DFT results

formula  space group  system  functional  principal component of the electric field gradient at the aluminum nucleus [10²¹ V/m²]  field-gradient asymmetry (V_xx − V_yy)/V_zz at the Al nucleus  ²⁷Al nuclear quadrupole coupling constant C_Q [MHz]  highest zero-field quadrupole transition frequency of aluminum-27 [MHz]
Al3CoNb2  P63/mmc, No. 194  element: Al  DFT-r2SCAN  -1.15  0.24  4.06  1.20